Computed values

| Crystal | Space group | System | Functional | Remark | Result |
|---|---|---|---|---|---|
| rock salt NTi | No. 225 | - | LDA (VWN) | - | density of states within about 0.2 eV of the Fermi energy 0.423 states/eV per atom; mean Fermi speed 7.024 10⁵ m/s |
| Ag₂AuPd | No. 25 | -3% (001) biaxial strain | DFT-PBE | doubtful: the k-mesh, or the interpolation on it, may be too coarse | density of states within about 0.2 eV of the Fermi energy 0.291 states/eV per atom; mean Fermi speed 9.514 10⁵ m/s |
| EuTe | Fm-3m | - | WC | doubtful | density of states within about 0.2 eV of the Fermi energy 0.526 states/eV per atom; spin polarization near E_F 83.20 % |
| CGa₄ | No. 215 | pressurized to 8 GPa | DFT-PBEsol | - | density of states within about 0.2 eV of the Fermi energy 0.308 states/eV per atom |
| Co₂IrSi₆ | No. 71 | - | RPBE | - | density of states within about 0.2 eV of the Fermi energy 0.353 states/eV per atom |
| MoReS₄ | No. 6 | +0.5% [100] uniaxial strain | PW91 | - | density of states within about 0.2 eV of the Fermi energy 0.521 states/eV per atom |
| Ni2GaAs | Pmn21 | - | DFT-PBEsol | - | density of states within about 0.2 eV of the Fermi energy 0.393 states/eV per atom |
| FeNi₂Pt | No. 51 | - | LAK | - | density of states within about 0.2 eV of the Fermi energy 0.479 states/eV per atom; spin polarization near E_F -54.68 %; largest single-site spin moment (m_max) 3.368 Bohr magnetons |